Crystal; System; Functional; Remark; E_t − E_v (+1/0), 4H-SiC [eV]; E_t − E_v (0/-1), 4H-SiC [eV]
substitutional O on the C sublattice with added H, close to the interface of SiO2 on 4H-SiC(11-20); 2.5 Å on the 4H-SiC side of interface 1; HSE; "one site in one model; a metastable level; this method missed its lab check"; 2.98; 2.46